First-principles data

When ZrHf2Se4Te2 (P3m1) is calculated with optB88-vdW, the mean atomic volume is 28 Å³ per atom.
We ran r2SCAN+D3(BJ) on Al2As2In3N3 (R3m, #160) and found that its mean atomic volume is 18 Å³ per atom.
When GeMgZr2 (P4/mmm, #123) is calculated with DFT (PBEsol), the mean atomic volume is 19 Å³ per atom.
When half-Heusler AsIrTi is calculated with MACE-MPA-0 (machine-learned potential), the mean atomic volume is 18 Å³ per atom.